Computed values

FeSn2S5 (#20) by r²SCAN → heat of formation -0.43 eV/atom
Mn6Fe3NiGa2 (#119) by r²SCAN → theoretical density 7.57 g cm⁻³, atomization energy per atom 3.74 eV/atom, density of states at the Fermi energy 0.42 per eV per atom